formula & symmetry & method & result \\
\hline
monoclinic C12H12CaN2O8 & P21/c & r²SCAN+rVV10 & valence band DOS mass 14 m_0; Nv at room temperature 1.3e+21 per cm³; energy spacing of the two uppermost valence bands 0.00 eV \\
orthorhombic Ta4VW3 & Pmmm & r2SCAN & Ta-5d N(EF) per eV per Ta atom 0.55; V-3d N(EF) per eV per V atom 1.09; W-5d N(EF) per eV per W atom 0.61 \\
cubic Ca3Cu6Al2 & Im-3m & r2SCAN & Bader partial charge averaged over Ca sites 1.30 e; Bader partial charge averaged over Cu sites -0.86 e; Bader partial charge averaged over Al sites 0.70 e \\
trigonal Ti4Sb2AsP & P-3m1 & r2SCAN & absorption cross section per unit volume of a small sphere in water from 400 to 700 nm 12 μm²/μm³; absorption cross section per unit volume of a small sphere in water from 700 to 1350 nm 5.6 μm²/μm³ \\
tetragonal La2Ir3PdGe4 & P-4m2 & r2SCAN & imaginary dielectric function ε2 (interband only) at 0.5 eV 47; imaginary dielectric function ε2 (interband only) at 0.75 eV 45; imaginary dielectric function ε2 (interband only) at 1 eV 47; imaginary dielectric function ε2 (interband only) at 1.25 eV 35; imaginary dielectric function ε2 (interband only) at 1.5 eV 22; imaginary dielectric function ε2 (interband only) at 2 eV 12 \\
Cs5Nb2S4Br9 & Immm & r²SCAN+rVV10 & main component Vzz of the EFG tensor at Nb 11.0 ×10²¹ V/m²; niobium electric field gradient (EFG) asymmetry parameter 0.21; magnitude of the Nb quadrupole coupling constant 85.1 MHz; highest NQR transition frequency for Nb 14.1 MHz; main component Vzz of the EFG tensor at S 18.4 ×10²¹ V/m²; sulfur electric field gradient (EFG) asymmetry parameter 0.21 \\
tetragonal FeNiPd6 & P4/mmm & r2SCAN & main component Vzz of the EFG tensor at Fe -1.16 ×10²¹ V/m²; iron electric field gradient (EFG) asymmetry parameter 0.00; main component Vzz of the EFG tensor at Ni 9.17 ×10²¹ V/m²; nickel electric field gradient (EFG) asymmetry parameter 0.00; magnitude of the Ni quadrupole coupling constant 35.9 MHz; highest NQR transition frequency for Ni 18.0 MHz \\
Tl4SbBr7 & C2/m & r²SCAN+rVV10 & hull distance 63 meV per atom; cohesive energy (E_coh) 2.69 eV per atom; density ρ 5.89 g cm⁻³; energy of formation including the spin-orbit interaction -0.748 eV per atom \\
monoclinic NiRhPd4 & C2/m & r²SCAN + SOC & anisotropy constant K 2.07 MJ/m³; magnetic anisotropy energy (MAE) 0.55 meV per magnetic atom; magnetic anisotropy field HK 11 T; magnetic hardness parameter κ 3.38; theoretical limit of the magnetic energy product (BH)_max 45 kJ/m³; spin magnetization 0.48 T \\
Sc2CrFe3 & P63/mmc & r2SCAN & unscreened plasma frequency 2.96 eV; square root of the mean-square Fermi velocity 2.74 ×10⁵ m/s; bulk resistivity × electron mean free path 18.4 ×10⁻¹⁶ Ω m²; minimum plasma energy ħω_p 2.88 eV; largest principal plasma frequency 3.01 eV; ρλ product along the best axis 17.6 ×10⁻¹⁶ Ω m² \\
tetragonal Sr2ScPd4Ge3 & P-4m2 & r2SCAN & Sr-4d N(EF) per eV per Sr atom 0.39; Sc-3d N(EF) per eV per Sc atom 0.61; Pd-4d N(EF) per eV per Pd atom 0.23; Ge-4s N(EF) per eV per Ge atom 0.039; Ge-4p N(EF) per eV per Ge atom 0.49 \\
orthorhombic La2RhB10 & Pbam & r2SCAN & Bader partial charge averaged over La sites 1.75 e; Bader partial charge averaged over Rh sites -0.35 e; Bader partial charge averaged over B sites -0.32 e \\